| formula | case | method | remark | result |
|---|---|---|---|---|
| zinc-blende BP | point defect La_B, neutral, La relaxed off the site | HSE06 (partly with r2SCAN force constants) + T-matrix | not checked against measurements; from a small supercell, whose images affect the defect strongly; rough, as an atom is too loosely held to be harmonic; the force constants are rough | resonant frequency of phonon–defect scattering 1.3 THz |
| gaseous SiF3(OSiMe3)⁻ | doublet, anion of: trifluoro(trimethylsiloxy)silane | ωB97X-D3(BJ) | the ion is at best metastable | shortest Si–F bond length (central atom to ligand) 1.647 Å; max. central atom-ligand distance d(Si-F) 1.717 Å; centre-to-ligand Si–O distance 1.681 Å; smallest F-Si-F angle (at the central atom) 93 degrees; largest F-Si-F angle (at the central atom) 165 degrees; smallest F-Si-O angle (at the central atom) 95 degrees |